First-principles data

Within G0W0@PBEsol, Sn$_2$InS$_4$ [Cmmm] (start: PBEsol) is found to have a Fermi-level renormalisation factor Z from one-shot GW on PBEsol of 0.701, a reduction in band dispersion at E$_F$ by G₀W₀ corrections to PBEsol of -15 % and a PBEsol+G0W0 occupied QP bandwidth of 8.83 eV.